First-principles data

formula  space group  method  remark  formation energy from the elements [eV per atom]
ordered ScAl$_{0.5}$Ga$_{0.5}$O$_{3}$  R3, No. 146  DFT-LDA  doubtful: it includes the strain energy of another functional's geometry  -3.30